{"compound": "monoclinic zirconium oxide", "system": "Fe_Zr, charge -2, spin 2, about C1 symmetry", "method": "PBEsol on HSE06 geometries", "N↑ − N↓ summed over all Fe atoms [electrons]": 3.62, "N↑ − N↓ summed over all O atoms [electrons]": 0.36, "N↑ − N↓ summed over all Zr atoms [electrons]": 0.03}
{"compound": "In2O3 in the amorphous phase", "system": "O atom (bonded to 4 In at 2.06 to 2.37 Å), defect-free, quenched sample 6", "method": "r2SCAN with semicore states", "remark": "such values missed their lab check; a learned potential made the glass", "oxygen-17 quadrupolar coupling C_Q [MHz]": 2.12}
{"compound": "gaseous RuH(OH)Cl4", "method": "ωB97M-V//ωB97X-V", "remark": "the singlet is spin-contaminated, so the true gap may be twice this; a structure keeps a stray imaginary mode; spin-contaminated; a species has a lower, rearranged form", "singlet energy relative to the triplet [kJ mol⁻¹]": 18.3}
{"compound": "germanium-I", "system": "Nb_Ge, charge +1, Nb relaxed off the site, like an interstitial beside a vacancy, no free-carrier scattering", "method": "PBEsol (partly with r2SCAN force constants) + T-matrix and Boltzmann transport", "remark": "the same calculation in r2SCAN missed its lab check on dopants that give free carriers; rough, as its electronic state depends on the k-points; the host's gap nearly or wholly closes in this functional; rough, as an atom is too loosely held to be harmonic; the force constants are rough; sensitive to a small gap between the defect's levels", "κ_lat(300 K) at a defect concentration of 1×10¹⁷ cm⁻³ [W/m-K]": 49.6, "κ_lat(300 K) at a defect concentration of 1×10¹⁸ cm⁻³ [W/m-K]": 47.4, "κL at 300 K with 1 × 10¹⁹ defects/cm³ [W/m-K]": 37.3, "κ_latt(300 K) at a defect concentration of 1×10²⁰ cm⁻³ [W/m-K]": 18.0}
{"compound": "CoSi2(111) (bare, Si-Co-Si termination)", "system": "C atom (bonded to 2 H, N and C) of intact adsorbed HNEtMe, coverage 0.91 per nm²", "method": "r2SCAN on r2SCAN+rVV10 geometries", "ground-state partial charge on C from Bader analysis [e]": 0.30, "net Bader charge of the core-ionized carbon atom, core-hole charge included [e]": -0.80, "number of electrons gained by the adsorbate on core-hole formation from Bader analysis, which overestimates the charge transfer": 0.30}
{"compound": "H_i near the interface between amorphous SiO2 and β-Ga2O3(-201)", "system": "1.6 Å into the amorphous SiO2 from interface 2, bonded to 1 O at charge +1, bonded to 1 Ga at charge -1", "method": "HSE06", "remark": "one site in one model", "net spin polarization N↑ − N↓ in charge state -1 [Bohr magnetons]": 0.00, "d_min of the H atom (bond to Ga, q = -1) [Å]": 1.536, "IAO charge of the H atom, charge state -1 [e]": -0.12}
{"compound": "h-boron nitride", "space_group": "P63/mmc, hexagonal", "system": "(Si_B–C_N) defect complex, at the measured lattice, charge +1, spin 1/2, about Cs symmetry, nucleus: C with 2 B at 1.51 Å and 1 Si at 1.74 Å, part of the defect and with the most spin", "method": "HSE06", "¹³C hyperfine A-tensor eigenvalue closest to zero [MHz]": -19.3, "principal ¹³C hyperfine coupling constant of intermediate magnitude [MHz]": -20.0, "¹³C hyperfine principal value Azz (largest in magnitude) [MHz]": 159, "core spin-polarisation contribution to the ¹³C Fermi contact term [MHz]": -67.0}
{"compound": "amorphous In-Ga-O with In:Ga = 1:5", "system": "Ga atom (bonded to 4 O; to 5 O without the defect; 3.81 Å from the defect) at an O vacancy (charge +2; the missing O was bonded to 3 Ga; nearest metals Ga at 1.9 Å, Ga at 2.2 Å, Ga at 2.8 Å, Ga at 3.0 Å and Ga at 3.3 Å)", "method": "r2SCAN", "remark": "such values missed their lab check; a learned potential made the glass; includes a lasting rearrangement of the glass", "nuclear quadrupole coupling constant C_Q of ⁷¹Ga [MHz]": -27.2, "asymmetry ηQ of the quadrupole coupling tensor": 0.40}
{"compound": "perovskite SrHfO3 with 1 Mg and 1 W both substituting for Hf per 8 formula units", "system": "lowest arrangement found, stress-free, space group P-1, pseudocubic axes a ≤ b ≤ c", "method": "r2SCAN+rVV10", "remark": "not checked against measurements", "a-axis length [Å]": 4.045, "unit cell parameter b [Å]": 4.048, "c [Å]": 4.054, "unit-cell volume per formula unit (V/Z) [Å3]": 66.39, "average M–X–M angle between connected octahedra [deg]": 159.6, "greatest deviation of any interaxial angle from 90° [deg]": 0.1}
{"compound": "aqueous-phase OH⁻ attack cleaving the B–O linkage of a B(OH)2-OSi(OH)3 cluster representing borosilicate glass", "system": "2 further explicit waters, etchant at 1 mol/L, associative path", "method": "PBE0-D3(BJ)/SMD//B3LYP-D4", "remark": "this method missed its lab check; the change with temperature is unreliable", "log10 of the Eyring rate constant per bond (s⁻¹) at 80 °C and 1 M etchant": 4.4}
{"compound": "inward migration of atomic oxygen at the (10-11) surface of ruthenium", "system": "the most weakly bound atom of an adsorbed layer of 4.5 O atoms/nm² (3 per cell), with the others left on the surface, from its most stable site up to 2.15 Å deep to that 2.15 to 4.3 Å deep", "method": "r2SCAN+rVV10 on rescaled rev-vdW-DF2 geometries", "remark": "not checked against measurements", "overall classical barrier height (ZPE excluded) [eV]": 2.78}
{"compound": "HfO2(-111) (monoclinic), bare then modified, O ⟶ 2 Br at 5.3 nm⁻²", "system": "recoil ejection of HfBr2 from the surface, kick along the outward normal to the group HfBr2 as a whole, which has 3 Hf-Br and 1 Hf-O bonds to the surface and whose Hf lies 2.07 Å below the highest atom, 1.31 nm² cell at 0 K, one trajectory after a recoil of 12.2 eV", "method": "r2SCAN molecular dynamics", "remark": "may be off, as the trajectory didn't conserve energy well", "potential energy change at 220.09 fs [eV]": 5.91, "potential energy change at 272.49 fs [eV]": 6.45, "potential energy change at 326.73 fs [eV]": 6.46}